{"compound": "a regular Ge-O bond near the interface of HfO2 on Ge(001)", "system": "0.0 Å into the Ge from interface 1, the upper (001) face of Ge against HfO2, total charge 0, reaction: Ge-O + H2 → Ge-H + H-O", "method": "HISS", "remark": "one path at one site in one model; the bonds that change differ from those named; an end point may not be fully relaxed; the path dips below its end; not checked against measurements", "energy of the transition state relative to the final state [eV]": 1.77}
{"compound": "formation of RhHBrCl(CO)2 from RhCl(CO)2 and HBr by gas-phase oxidative addition", "method": "ωB97X-D3(BJ)", "Hirshfeld stockholder charge of the first reactant's rhodium atom [e]": 0.27, "length of the reacting Br–H bond in the second reactant [Å]": 1.42, "MBO of the reacting Br–H bond in reactant 2": 0.99, "Hirshfeld charge at the Br center of the second reactant [e]": -0.10}
{"compound": "bare m-ZrO2(-111) surface", "system": "ligand transfer O* + BF3 → O-BF2* + F*, which hands F to a top Zr atom (originally bonded to 6 O), 1.33 nm² cell", "method": "r2SCAN+rVV10", "remark": "not checked against measurements", "binding energy of the reactant on the surface before reaction (negative if bound) [eV]": -2.48}
{"compound": "amorphous In-Ga-Zn oxide (In:Ga:Zn = 1:4:1)", "system": "Ga atom (bonded to 5 O; 3.50 Å from the defect) at an O vacancy holding one H (charge +1; as H on metal; the missing O was bonded to 1 In, 2 Ga and 1 Zn; nearest metals Ga at 1.8 Å, Zn at 2.1 Å, Ga at 2.3 Å, In at 2.4 Å and Ga at 3.5 Å)", "method": "r²SCAN", "remark": "not checked against measurements; a learned potential made the glass; without the cell's charged background, about 0.2 eV higher per unit of positive charge; with the core hole its sign may differ", "initial-state Ga 1s core-level shift (CLS) from the mean Ga binding energy in the defect-free film [eV]": -0.18, "initial-state contribution to the Ga 1s binding energy shift, referenced to the same atom with no defect present [eV]": 0.10}
{"compound": "ordered Hf0.5Zr0.5O2", "space_group": "Pc", "system": "gallium at the hafnium position next to tungsten at the hafnium position, an ordered alloy, in its lowest form at each charge", "method": "HSE", "remark": "the supercell may bias an open shell's anisotropy; not checked against measurements", "(0/-1) charge transition level above the VBM at -1.5% hydrostatic volume change [eV]": 3.866, "(0/-1) charge transition level above the VBM at +1.5% hydrostatic volume change [eV]": 3.786, "(0/-1) charge transition level above the VBM at -2% biaxial strain in the (001) plane [eV]": 3.869, "CTL (0/-1) referenced to the valence band edge at -1% strain, uniaxial loading along [100] [eV]": 3.799, "CTL (0/-1) referenced to the valence band edge at +1% strain, uniaxial loading along [100] [eV]": 3.845}
{"compound": "Ti-substituted Zn2SnO4 (P4122) (3.12% Zn-site substitution, [Ti] = 7.7×10²⁰ cm⁻³)", "system": "periodic array of neutral dopants, site beside 6 O, at the undoped r2SCAN lattice, no spin-orbit coupling", "method": "LAK on r2SCAN geometries", "remark": "the same calculation in HSE06 missed its lab check", "absorption-edge blueshift of the pristine host in the rigid-band approximation (RBA) at equivalent electron doping [eV]": 0.942, "optical effective mass of the undoped host in the rigid-band approximation at the same electron concentration [m₀]": 0.400, "unscreened free-carrier plasma energy from rigid filling of the undoped host's conduction bands to the same electron concentration [eV]": 1.63}
{"compound": "vitreous GeS2", "system": "one Cl2 molecule, at one cell's bottleneck, centred 1.91 Å from the nearest atom of the undisturbed glass, closest contact Cl to S 3.06 Å", "method": "rev-vdW-DF2 on r2SCAN+rVV10 geometries", "remark": "not checked against measurements; a learned potential made the glass; for the intact gas, which may also react with the glass", "energy barrier for permeation from the gas phase to the highest saddle point on the most favourable path through the glass [eV]": 0.75, "diffusion barrier (highest point on the lowest-barrier path through the glass, relative to the lowest-energy site) [eV]": 1.31}
{"compound": "rearranged form of bare monoclinic HfO2(001), then modified (added HCl: 0.9 per nm²)", "system": "recoil ejection of OH from the surface, kick along the outward normal to the group OH as a whole, which has 2 O-Hf bonds to the surface and whose O lies 0.94 Å below the highest atom, 1.06 nm² cell at 0 K", "method": "r²SCAN", "mean length of its O-Hf bonds to the surface before the kick [Å]": 2.16, "pre-kick O-H bond length in the group [Å]": 0.96, "total QTAIM charge of the group prior to recoil [e]": -0.67, "QTAIM charge of the kicked O atom prior to the kick [e]": -1.35, "pre-recoil average Bader net charge of the hafnium atoms bonded to it [e]": 2.58}
{"compound": "Sn_W in a-WSi2", "system": "mean over sites", "method": "RPBE on r2SCAN geometries", "remark": "not checked against measurements; a learned potential made the glass; some hops differ from the host atom's; only 2 sites gave a value; sites were chosen for an easy hop of the host's atom", "E_bind to an adjacent W vacancy (> 0 for attraction) [eV]": 0.52, "activation energy offset from tungsten self-diffusion by vacancy hopping (migration energy difference minus vacancy binding energy) [eV]": -1.82}
{"compound": "in-plane Pd diffusion at the Rh(111)/TiN(111) coincidence interface (Ti-terminated TiN)", "system": "matched at 16:13 surface cells, rotated by 13.9°, TiN strained by -0.4% and -0.4%", "method": "RPBE", "remark": "the same calculation in r2SCAN missed its lab check; an idealized interface; metastable, as the host can rebuild around the defect", "activation energy for migration of the Pd–vacancy pair on Rh sites along [-101] [eV]": 1.65, "activation energy for migration of the Pd–vacancy pair on Rh sites along [1-21] [eV]": 1.65}
{"compound": "gaseous Mo(CO)4(py)", "system": "name: tetracarbonyl(pyridine)molybdenum", "method": "B2GP-PLYP-D3(BJ)//ωB97X-D3(BJ)", "remark": "not checked against measurements", "vertical ionization potential [eV]": 7.49, "adiabatic IP [eV]": 7.28, "vertical electron affinity (VEA) [eV]": 1.00, "adiabatic electron affinity [eV]": 1.16, "VDE of the anion [eV]": 1.31}
{"compound": "Si3N4 (amorphous, surface F: 4.3 nm⁻², surface NH: 4.3 nm⁻²)", "system": "etch step (*N)3SiF + HF(g) + NH3(g) → (*N)2SiF2 + *NH + NH3(g) (HF breaking the Si-N back bond, with NH3 as the proton's relay), at the Si that starts bonded to F at 1.58, N at 1.73, N at 1.77 and N at 1.80 Å, whose 1.80 Å bond breaks, 1.16 nm² cell", "method": "r2SCAN+rVV10", "remark": "this method missed its lab check on barriers; a barrierless path may exist; a higher saddle may lie on the way; a lower path may exist; its edge-sharing tetrahedra may be unusually reactive; one patch of a glass that a learned potential made; one site of one small amorphous model; the saddle covers only a later part of the step; the saddle covers only part of the step; the surface is metastable, as it has a lower form", "energy barrier for the back reaction from the adsorbed product complex [eV]": 3.32}
{"compound": "[Hg(CH2N5)(OH)(H2O)](aq)", "system": "T-shaped, singlet, ligand bound by 1 ring N; ligand, in any protonation state: 5-aminotetrazolate", "method": "B3LYP-D4/C-PCM with no outer waters", "largest harmonic wavenumber [1/cm]": 3845}
{"compound": "near-interface W_Ga plus H in an a-HfO2/a-InGaZnO4 stack", "system": "6.1 Å into the amorphous InGaZnO4 from interface 1", "method": "HSE", "remark": "one site in one model", "net spin moment of the cell at charge +2 [Bohr magnetons]": 0.00}
{"compound": "zinc-blende InP", "space_group": "F-43m", "system": "In on P's site, net spin 2 μB at charge +2 and 3 μB at charge +1", "method": "r²SCAN", "remark": "the spin is unsure; such barriers missed their lab check, and real ones can be far lower", "classical barrier to hole trapping by the defect in charge state +1, from configuration-coordinate curves [eV]": 0.05}
{"compound": "an antiparallel bilayer of Bi2SeTe2 sliding from AbCaB CbAcB to AbCaB AcBaC stacking", "system": "sites lettered from the bottom, anions in capitals", "method": "r2SCAN+rVV10", "remark": "this method missed its lab check", "shear DW width (FK model) [nm]": 3.86}